Computed values

1. Hf3SiO8 (space group I-42m, No. 121): hybrid DFT (HSE06) ΔH_f -3.41 eV atom⁻¹
2. Ta5Au (space group Cmmm, No. 65): DFT-PBEsol modulus of rigidity 66 GPa, Young's modulus 180 GPa
3. Na3Sr2SbO6 (space group Fddd, No. 70): DFT (r2SCAN) cell volume per atom 14.4 Å3/atom
4. Ti2GaN (space group P63/mmc, No. 194), neutral vacant nitrogen site (VN): DFT (r2SCAN) change in total supercell magnetisation on introducing a vacancy 1.49 Bohr magnetons